First-principles data

r2SCAN+U predicts that monoclinic AgF5Fe (space group C2/c) has a computed minimum direct band gap of 1.31 eV.
PBEsol+DMFT at 600 K with U = 4.2 eV and a fixed double counting, paramagnetic predicts that tetragonal Pd5V (space group I41/amd) (u: 4.2, double counting: fixed, bands: pbesol, kelvin: 600) has a DMFT bandgap Eg in the PM phase of 0.0 eV, a DMFT quasiparticle mass enhancement m*/mb of 1.59, a γ per formula unit (DMFT) of 27.2 mJ/(mol K²), a max. long-lived local moment mz (DMFT, PM phase) of 1.02 μ_B and a largest equal-time local moment ⟨m_z²⟩^(1/2) from dynamical mean-field theory (DMFT) of 2.13 μ_B.
r2SCAN+U gives monoclinic Cu2Mg3O5 (space group C2/m) a net spin moment of 0.0 μB/atom.
r²SCAN predicts that MgScN (space group R-3m) (remark: the magnetic order is undecided) has a largest site-resolved magnetic moment of 0.34 μ_B, a magnetization of 0.00 T, a magnitude of the spin polarization at the Fermi level of 0.00 % and a ferromagnetic stabilization energy relative to the lowest competing magnetic order of -1 meV per magnetic atom.
HSE gives rhombohedral AsMoNaS (space group R3m) a computed minimum direct band gap of 1.69 eV.
r²SCAN predicts that monoclinic AgFe2LiS4 (space group Pc) has a net spin moment of 0.0 μB/atom.
r2SCAN+rVV10 predicts that monoclinic Al3CdSb5 (space group P2/c) has a ΔHf of -0.1 eV atom⁻¹.
r²SCAN gives orthorhombic Ag2GeHfO5 (space group Pbcn) a computed band gap Eg of 1.4 eV.
r²SCAN predicts that orthorhombic Ag2HfIrO5 (space group Cmc21) has a ρ of 9.47 g/cm3, an E_hull (compound itself excluded from the hull) of 73 meV atom⁻¹, an E_coh of 5.27 eV atom⁻¹ and a density of states at the Fermi energy of 0.07 per eV per atom.
derived from DFT (r2SCAN) predicts that tetragonal Ag4Cu4F32K5Tb (space group P4) (start: r²SCAN) (remark: 4f levels left out) has an Eg (r2SCAN starting point of G0W0) of 1.84 eV.
r²SCAN gives orthorhombic As2Cu3Y (space group Pmmn) (spin-restricted) a ΔHf of -0.6 eV atom⁻¹.
r2SCAN+U gives monoclinic Cd3Fe9O16 (space group Pm) a ΔHf of -1.6 eV atom⁻¹.
r²SCAN predicts that ZnSnN2 (space group Pmc21) has a shear modulus G of 71 GPa and a tensile modulus of 184 GPa.
r2SCAN+rVV10 fit to orders gives rhombohedral Cr4K4SeTe7 (space group R3m) a magnon bandwidth from energy mapping of 137 meV, a Curie-Weiss temperature from energy mapping of 580 K, a TC^MFA (total-energy mapping) of 580 K and a magnon stiffness by total-energy mapping analysis of 305 meV Å².
r2SCAN+rVV10 predicts that triclinic P2Se5 (diphosphorus pentaselenide) (space group P-1) (spin-restricted) has a ρ of 3.88 g/cm3 and an E_coh of 2.93 eV atom⁻¹.
r²SCAN gives hexagonal N4Sc3Zr (space group P63/mmc) a computed band gap Eg of 0.0 eV.